Simulation summary

- Au$_{2}$Ag$_{2}$Sn (C2/c): optB86b-vdW (remark: doubtful: it includes the strain energy of another functional's geometry) heat of formation -0.09 eV atom⁻¹
- LuIrSi$_{3}$ (I4mm): PET-OMat-S (machine-learned potential) heat of formation -0.71 eV atom⁻¹